First-principles data

HSE06+D3(BJ) gives a neutral hafnium vacancy defect (site 3 of 4) in ordered Hf₀.₈Ti₀.₂S₀.₈Se₁.₂ in P3m1, trigonal (45 atoms per supercell, pure elements as reference) (remark: doubtful: it includes the strain energy of another functional's geometry) a defect formation energy of 7.85 eV.